{"formula": "monoclinic Hg1 Pb2 S2 Se1", "sg": "C2/c", "xc": "DFT (r2SCAN)", "transverse wave speed cT in a polycrystalline solid [km/s]": 1.418, "Debye temperature ΘD from the average sound velocity [K]": 157.3}
{"formula": "monoclinic Cs1 H1 Se3", "sg": "P2₁", "xc": "DFT-PBEsol", "transverse wave speed cT in a polycrystalline solid [km/s]": 1.068, "Debye temperature ΘD from the average sound velocity [K]": 114.3}
{"formula": "orthorhombic Hg2 Mg1 S5 Zn2", "sg": "Imm2", "xc": "DFT-PBEsol", "transverse wave speed cT in a polycrystalline solid [km/s]": 2.008, "Debye temperature ΘD from the average sound velocity [K]": 239.2}
{"formula": "triclinic Cu1 Ga1 Hg2 S1 Se1 Te2", "sg": "P1", "xc": "PET-OMat-S (machine-learned potential)", "transverse wave speed cT in a polycrystalline solid [km/s]": 1.640, "Debye temperature ΘD from the average sound velocity [K]": 179.6}
{"formula": "monoclinic Hg4 Mg1 S5 Se1 Zn1", "sg": "Cm", "xc": "DFT-PBEsol", "transverse wave speed cT in a polycrystalline solid [km/s]": 1.644, "Debye temperature ΘD from the average sound velocity [K]": 190.5}
{"formula": "Fr2MnI4Cl2", "sg": "I4/mmm", "xc": "DFT-PBEsol", "transverse wave speed cT in a polycrystalline solid [km/s]": 1.042, "Debye temperature ΘD from the average sound velocity [K]": 103.3}
{"formula": "tetragonal Nb3 Pt4 Zn1", "sg": "I4/mmm", "xc": "PET-OMat-S (machine-learned potential)", "transverse wave speed cT in a polycrystalline solid [km/s]": 2.352, "Debye temperature ΘD from the average sound velocity [K]": 310.3}
{"formula": "hexagonal Al1 C1 Nb1 Ti1", "sg": "P6₃mc", "xc": "DFT-PBEsol", "transverse wave speed cT in a polycrystalline solid [km/s]": 4.752, "Debye temperature ΘD from the average sound velocity [K]": 650.0}
{"formula": "monoclinic O8 Pb2 Si1 Sn1", "sg": "C2/m", "xc": "DFT (r2SCAN)", "transverse wave speed cT in a polycrystalline solid [km/s]": 3.199, "Debye temperature ΘD from the average sound velocity [K]": 466.8}
{"formula": "hexagonal Cu2 Gd2 Ge1 Sn1", "sg": "P-6m2", "xc": "DFT (r2SCAN)", "transverse wave speed cT in a polycrystalline solid [km/s]": 2.439, "Debye temperature ΘD from the average sound velocity [K]": 292.2}
{"formula": "orthorhombic Ag1 Pt1 Y2", "sg": "Amm2", "xc": "HSEsol", "transverse wave speed cT in a polycrystalline solid [km/s]": 1.807, "Debye temperature ΘD from the average sound velocity [K]": 213.9}
{"formula": "orthorhombic Co2 Si4 V1 W1 Zr2", "sg": "C222", "xc": "SevenNet-0 (machine-learned potential)", "transverse wave speed cT in a polycrystalline solid [km/s]": 2.000, "Debye temperature ΘD from the average sound velocity [K]": 275.1}
{"formula": "monoclinic Al2 In3 Sc1 Se6", "sg": "Cm", "xc": "DFT-PBEsol", "transverse wave speed cT in a polycrystalline solid [km/s]": 2.176, "Debye temperature ΘD from the average sound velocity [K]": 252.9}
{"formula": "tetragonal Cu1 Hf1 Ta1 Zr1", "sg": "I4/mmm", "xc": "hybrid DFT (HSE06)", "transverse wave speed cT in a polycrystalline solid [km/s]": 2.028, "Debye temperature ΘD from the average sound velocity [K]": 254.4}
{"formula": "CuAgZnSiSTe3", "sg": "P1", "xc": "DFT-PBEsol", "transverse wave speed cT in a polycrystalline solid [km/s]": 1.978, "Debye temperature ΘD from the average sound velocity [K]": 225.9}
{"formula": "FeGa2Te4", "sg": "P-42m", "xc": "DFT-PBEsol", "remark": "not the ground state", "transverse wave speed cT in a polycrystalline solid [km/s]": 1.790, "Debye temperature ΘD from the average sound velocity [K]": 193.0}